Simulation summary

| formula | space group | system | functional | remark | result |
|---|---|---|---|---|---|
| bare Ir(111) slab | - | C atom (bonded to O and 2 C, and to Ir of the surface; C-O 1.40 Å, C-C 1.49 to 1.51 Å, C-surface Ir 2.18 Å) of intact adsorbed acetylacetone (enol), 0.98 nm⁻² coverage | r2SCAN on r2SCAN+rVV10 geometries | - | ground-state QTAIM charge of C 0.50 e; final-state Bader charge of C, including the core-hole charge -0.51 e; core-hole-induced increase in the adsorbate's Bader electron count (overestimates CT) 0.91 |
| bare Rh(111) slab | - | C atom (bonded to H and 2 C, and to Rh of the surface; one of 2 alike) of intact adsorbed MgCp2, 1.01 nm⁻² coverage | r2SCAN on r2SCAN+rVV10 geometries | partly dissociated, with a bond stretched by over 18%; at best metastable, as a reacted form is lower | ground-state QTAIM charge of C -0.07 e; final-state Bader charge of C, including the core-hole charge -1.18 e; core-hole-induced increase in the adsorbate's Bader electron count (overestimates CT) 0.81; initial-state ΔBE(C 1s) range across like atoms (max − min) 0.11 eV |
| pristine monoclinic ZrO$_2$($\bar{1}$11) | - | C atom (in C2H6N; bonded to 3 H and N; C-N 1.43 Å) of reacted Zr(NMe2)4 (split into C6H18N3Zr (on O and Zr) and C2H6N (on Zr)), 0.75 nm⁻² coverage | r2SCAN on r2SCAN+rVV10 geometries | other products may be lower | ground-state QTAIM charge of C 0.36 e; final-state Bader charge of C, including the core-hole charge -0.78 e; core-hole-induced increase in the adsorbate's Bader electron count (overestimates CT) 0.20 |
| TiN(111) slab capped by a complete O plane in place of the next N plane, with one O–H bond per three capping O atoms | - | C atom (in C4HF5, which has no bond to the surface; bonded to 2 F and C; one of 2 alike) of reacted hexafluorobutadiene (split into C4HF5 (with H from the slab, with no bond to the surface) and HF (with H from the slab, with no bond to the surface)), 1.08 nm⁻² coverage | r2SCAN on r2SCAN+rVV10 geometries | an idealized termination; other products may be lower; a charge-transfer final state, so the main line may lie higher | final-state Bader charge of C, including the core-hole charge 0.23 e; core-hole-induced increase in the adsorbate's Bader electron count (overestimates CT) 0.59 |
| CH$_3$-functionalized a-SiO$_2$ with 4.1 Si-CH$_3$ sites per nm² | - | surface C atom (bonded to 3 H, and to C of the adsorbate; 1.6 Å below the adsorbate-free surface's top heavy atom) beside reacted MeCHO (turned into C3H7O (with CH3 from the slab, on Si)), 0.69 nm⁻² coverage | r2SCAN on r2SCAN+rVV10 geometries | one small patch, and a learned potential made the glass; other products may be lower | ground-state QTAIM charge of C 0.08 e; final-state Bader charge of C, including the core-hole charge -1.10 e |
| Ru(0001), with a quarter layer of O in hcp hollows (2×2) | - | C atom (bonded to H, 2 C and Ru; one of 4 alike) of intact adsorbed tricarbonyl(1,3-cyclohexadiene)ruthenium, coverage 0.99 per nm² | r2SCAN on r2SCAN+rVV10 geometries | - | ground-state QTAIM charge of C -0.10 e; final-state Bader charge of C, including the core-hole charge -1.16 e; core-hole-induced increase in the adsorbate's Bader electron count (overestimates CT) 0.82; initial-state ΔBE(C 1s) range across like atoms (max − min) 0.35 eV |
| gaseous acetonitrile (MeCN) | - | C atom (bonded to 3 H and C), molecule in isolation | r2SCAN on r2SCAN+rVV10 geometries | - | ground-state QTAIM charge of C 0.10 e; final-state Bader charge of C, including the core-hole charge -1.09 e |
| 4H-SiC | P63mc | S on C's site, 4H polytype, charge 0, on the C site with 4 Si at 1.88 to 1.90 Å, atom: C with 4 Si at 1.84 to 1.90 Å, 3.2 Å from the defect | r²SCAN | - | C Bader charge q (ground state) -2.73 e; shift in the QTAIM atomic charge of C from its value in the defect-free crystal 0.00 e |
| bare Cu(111) | - | C atom (bonded to 2 H, C and Ga; one of 3 alike) of intact adsorbed GaEt3, coverage 1.14 per nm² | r2SCAN on r2SCAN+rVV10 geometries | - | ground-state QTAIM charge of C -0.38 e; final-state Bader charge of C, including the core-hole charge -1.16 e; core-hole-induced increase in the adsorbate's Bader electron count (overestimates CT) 0.51; initial-state ΔBE(C 1s) range across like atoms (max − min) 0.08 eV |
| bare α-Al2O3(0001) | - | C atom (bonded to 3 H and C; 2.7 Å above the adsorbate-free surface's top heavy atom) of intact adsorbed Ru(EtCp)2, coverage 0.73 per nm² | r2SCAN on r2SCAN+rVV10 geometries | - | ground-state QTAIM charge of C -0.05 e; final-state Bader charge of C, including the core-hole charge -1.16 e; core-hole-induced increase in the adsorbate's Bader electron count (overestimates CT) 0.11 |
| ($\bar{1}$11)-oriented monoclinic HfO$_2$ after surface hydroxylation (2.3 × 10¹⁴ terminal and 2.3 × 10¹⁴ bridging OH groups/cm²) | - | C atom (in C6H15HfN2; bonded to 3 H and N; one of 2 alike) of the adsorbed product of the step O-Hf(NEtMe)3* → O-Hf(NEtMe)(NMeCHMe)* + HNEtMe (earlier: Hf(NEtMe)4 binds at O-H and loses NEtMe as HNEtMe), 0.76 nm⁻² coverage | r2SCAN on r2SCAN+rVV10 geometries | the product may have lower forms | ground-state QTAIM charge of C 0.34 e; final-state Bader charge of C, including the core-hole charge -0.78 e; core-hole-induced increase in the adsorbate's Bader electron count (overestimates CT) 0.16; initial-state ΔBE(C 1s) range across like atoms (max − min) 0.08 eV |
| InGaZnO$_4$ (amorphous, 6.9 surface OH per nm²) | - | C atom (bonded to 3 H and N; one of 8 alike) of intact adsorbed Zr(NMe2)4, 0.86 nm⁻² coverage | r2SCAN on r2SCAN+rVV10 geometries | one small patch, and a learned potential made the glass; the surface is metastable, as it has a lower form; at best metastable, as a reacted form is lower | ground-state QTAIM charge of C 0.41 e; final-state Bader charge of C, including the core-hole charge -0.72 e; core-hole-induced increase in the adsorbate's Bader electron count (overestimates CT) 0.13; initial-state ΔBE(C 1s) range across like atoms (max − min) 0.68 eV |
| clean (100) surface of silicon with p(2×2) ordering of buckled dimers | - | C atom (bonded to 2 O and C, and to Si of the surface) of intact adsorbed acetic acid, 0.85 nm⁻² coverage | r2SCAN on r2SCAN+rVV10 geometries | - | ground-state QTAIM charge of C 0.56 e; final-state Bader charge of C, including the core-hole charge -0.25 e; core-hole-induced increase in the adsorbate's Bader electron count (overestimates CT) 0.48 |
| bare Pnma-NiSi(010) (shortest cell edge along b) | - | C atom (bonded to 3 H and C) of intact adsorbed EtOH, 0.89 nm⁻² coverage | r2SCAN on r2SCAN+rVV10 geometries | the thin slab distorts; the surface is metastable, as it has a lower form | ground-state QTAIM charge of C 0.08 e |
| bare Co(0001) | - | C atom (in CH3Al; bonded to 3 H and Al) of reacted AlMe2Cl (split into CH3Al (on Co), CH3 (on Co) and Cl (on Co)), coverage 1.19 per nm² | r2SCAN on r2SCAN+rVV10 geometries | other products may be lower; the hole is probably overscreened in this small cell | final-state Bader charge of C, including the core-hole charge -1.36 e; core-hole-induced increase in the adsorbate's Bader electron count (overestimates CT) 0.90 |
| NH$_2$/NH-terminated β-Si$_3$N$_4$(0001) with 6.0 NH$_2$ nm⁻² and 6.0 NH nm⁻² | - | C atom (in C13H17HfO; bonded to 3 H and C; one of 2 alike) of the adsorbed product of the step N-H* + Hf(MeCp)2Me(OMe) → N-Hf(MeCp)2(OMe)* + CH4, 0.67 nm⁻² coverage | r2SCAN on r2SCAN+rVV10 geometries | the product may have lower forms | ground-state QTAIM charge of C 0.05 e; final-state Bader charge of C, including the core-hole charge -1.12 e; core-hole-induced increase in the adsorbate's Bader electron count (overestimates CT) 0.10; initial-state ΔBE(C 1s) range across like atoms (max − min) 0.18 eV |
| OH/H-terminated GaAs(110) (one OH on each top-layer Ga, one H on each top-layer As) | - | C atom (in C3H9Si; bonded to 3 H and Si; one of 3 alike) of the adsorbed product of the step O-H* + SiMe3(NMe2) → O-SiMe3* + HNMe2, 0.74 nm⁻² coverage | r2SCAN on r2SCAN+rVV10 geometries | the surface is metastable, as it has a lower form; the product may have lower forms | ground-state QTAIM charge of C -0.79 e; final-state Bader charge of C, including the core-hole charge -1.41 e; core-hole-induced increase in the adsorbate's Bader electron count (overestimates CT) 0.09; initial-state ΔBE(C 1s) range across like atoms (max − min) 0.29 eV |
| bare W(110) slab | - | C atom (bonded to 3 H and Si; one of 3 alike) of intact adsorbed SiMe3(OMe), 0.88 nm⁻² coverage | r2SCAN on r2SCAN+rVV10 geometries | the hole is probably overscreened in this small cell; a charge-transfer final state, so the main line may lie higher | final-state Bader charge of C, including the core-hole charge -1.42 e; core-hole-induced increase in the adsorbate's Bader electron count (overestimates CT) 0.49 |
| bare Mo(110) slab | - | C atom (in C2H6N; bonded to 3 H and N; one of 2 alike) of reacted Ta(NMe2)5 (split into C8H24N4Ta (on Mo) and C2H6N (on Mo)), 0.89 nm⁻² coverage | r2SCAN on r2SCAN+rVV10 geometries | other products may be lower | ground-state QTAIM charge of C 0.35 e; final-state Bader charge of C, including the core-hole charge -0.77 e; core-hole-induced increase in the adsorbate's Bader electron count (overestimates CT) 0.65; initial-state ΔBE(C 1s) range across like atoms (max − min) 0.06 eV |
| gaseous triisopropoxoaluminium (Al(OiPr)3) | - | C atom (bonded to 3 H and C; one of 6 alike), molecule in isolation | r2SCAN on r2SCAN+rVV10 geometries | - | ground-state QTAIM charge of C 0.04 e; final-state Bader charge of C, including the core-hole charge -1.13 e |
| distorted cubic TaN(100) without adsorbates | - | C atom (bonded to H, O and 2 C) of intact adsorbed iPrOH, 0.65 nm⁻² coverage | r2SCAN on r2SCAN+rVV10 geometries | the thin slab distorts; the surface is metastable, as it has a lower form | ground-state QTAIM charge of C 0.45 e |
| RuAl(110) (clean surface) | - | C atom (bonded to H and 2 C, and to Ru of the surface; one of 2 alike) of intact adsorbed pyrrole, 1.00 nm⁻² coverage | r2SCAN on r2SCAN+rVV10 geometries | - | ground-state QTAIM charge of C -0.15 e; final-state Bader charge of C, including the core-hole charge -1.18 e; core-hole-induced increase in the adsorbate's Bader electron count (overestimates CT) 0.83 |